compound	symmetry	method	centre of the filled O p states [eV]
orthorhombic Ba6Ni3O11	#71	r2SCAN	-1.98
orthorhombic Sr9Ni3O14	#47	r2SCAN	-1.78
Sr8Ni4O15	Pmmm	r2SCAN	-1.98
orthorhombic Sr18Ni6O29	#47	r2SCAN	-1.70